Simulation summary

r²SCAN+rVV10 gives NiRhF₆ (R3̄) a largest local magnetic moment (spin contribution) of 1.808 μ_B.
DFT (r2SCAN) gives the (11-20) surface of SrRuNiO6 (P312) (7.5 Å film) (remark: doubtful) a largest local magnetic moment (spin contribution) of 1.889 μ_B.
DFT (r2SCAN) gives a neutral P vacancy (4-fold site) in CsCd4P3 (P4/mmm) (32-atom cell) a largest local magnetic moment (spin contribution) of 0.076 μ_B.
DFT (PBEsol) predicts that Sr₃CaIrO₆ (R3̄c) has a largest local magnetic moment (spin contribution) of 0.480 μ_B.
DFT (r2SCAN) gives CuRhF6 (R-3) a largest local magnetic moment (spin contribution) of 0.934 μ_B.
DFT (r2SCAN) gives the NiMoO₄ (110) surface (Cmcm) (14.1-Å-thick slab) a largest local magnetic moment (spin contribution) of 1.711 μ_B.
r²SCAN+rVV10 predicts that a neutral F-site vacancy (site 1 of 3) in MgInF₅ (C2/c) (calculated in a cell of 28 atoms) (remark: doubtful: differences from other cells or methods may come from unequal k-meshes, smearings or other settings) has a largest local magnetic moment (spin contribution) of 0.138 μ_B.
DFT (r2SCAN) gives Na incorporated on the W sublattice (site 2 of 2) in monoclinic WO₃ (P2₁/c) (1/8 substitution) a largest local magnetic moment (spin contribution) of 1.224 μ_B.
LMBJ predicts that Ba₂CuF₆ (Cmce) has a largest local magnetic moment (spin contribution) of 0.858 μ_B.
hybrid DFT (HSE06) gives MnPt2O6 (P-31m) a largest local magnetic moment (spin contribution) of 2.772 μ_B.
In experiments on KMnCl3 (orthorhombic, Pnma), the ordered moment is 3.78 μB (for Mn, 1.4 K). DFT (r2SCAN) gives KMnCl₃ (P4/mbm) (remark: not the ground state) a largest local magnetic moment (spin contribution) of 4.554 μ_B.
r²SCAN+SOC gives CsVS₂ (C2/c) a largest local magnetic moment (spin contribution) of 0.002 μ_B.
RS-DDH predicts that As substituting for Se in Ca2SeTe (P4/mmm) (10% As) (remark: doubtful: differences from other cells or methods may come from unequal k-meshes, smearings or other settings) has a largest local magnetic moment (spin contribution) of 0.521 μ_B.
optB88-vdW predicts that Nb incorporated on the Hf sublattice in HfZr₂SnSe₈ (P3̄m1) (1/4 substitution) has a largest local magnetic moment (spin contribution) of 0.723 μ_B.
hybrid DFT (HSE06) predicts that the Cs₂NaCrF₆ (110) surface (Fm3̄m) (6.1-Å-thick slab) has a largest local magnetic moment (spin contribution) of 2.546 μ_B.
DFT (r2SCAN) predicts that SrCuCrS₃ (P2₁/m) has a largest local magnetic moment (spin contribution) of 2.905 μ_B.